Calculated properties

At the r2SCAN level, Zr₃Pd₂PtGa₃ intermetallic (space group P6̄) shows a σ_abs/V for a small spherical nanoparticle in water at λ = 400–700 nm of 12 μm²/μm³ and a σ_abs/V for a small spherical nanoparticle in water at λ = 700–1350 nm of 3.3 μm²/μm³.

According to r2SCAN+U, Mn₂VO₅ (manganese vanadium oxide) (space group C2/c) has a stiffness matrix element C46 of -5.9 GPa.

At the r2SCAN level, Sc₄PtCu₃ intermetallic (space group P4/mmm) shows a scandium 3d occupation number per atom of 1.9, a band center ε_3d − EF of occupied Sc states of -2.16 eV, a platinum 5d occupation number per atom of 9.0, a band center ε_5d − EF of occupied Pt states of -3.98 eV, a copper 3d occupation number per atom of 9.7 and a band center ε_3d − EF of occupied Cu states of -3.29 eV.

According to r2SCAN, CaIn₆Sn intermetallic (space group P4/mmm) has a tin 5p occupation number per atom of 2.2 and a band center ε_5p − EF of occupied Sn states of -3.40 eV.

At the r2SCAN+U+rVV10 level, MnPaBr₆ (manganese protactinium bromide) (space group R3̄) shows an electric field gradient (EFG) Vzz at manganese nuclei of -0.108 ×10²¹ V/m², a quadrupole asymmetry parameter for manganese of 0.00, an unsigned quadrupole coupling constant (QCC) of Mn of 0.860 MHz, a Mn NQR frequency ν_NQR (highest line) of 0.258 MHz, an electric field gradient (EFG) Vzz at bromine nuclei of 16.1 ×10²¹ V/m² and a quadrupole asymmetry parameter for bromine of 0.39.

According to HSE06, Ba₂PuTiO₆ (barium plutonium titanium oxide) (space group Fm3̄m) has a calculated smallest direct band-gap energy Eg,dir of 3.43 eV.

According to r2SCAN, MgBa₃Sb₂O₉ (space group P3̄m1) has a CBM effective mass of 0.27 m₀.

According to r2SCAN, GaSc₄GeC₂ (space group P6̄m2) has an imaginary dielectric function ε2 (interband only) at 0.5 eV of 8.2, an imaginary dielectric function ε2 (interband only) at 0.75 eV of 10, an imaginary dielectric function ε2 (interband only) at 1 eV of 14, an imaginary dielectric function ε2 (interband only) at 1.25 eV of 16, an imaginary dielectric function ε2 (interband only) at 1.5 eV of 20 and an imaginary dielectric function ε2 (interband only) at 2 eV of 14.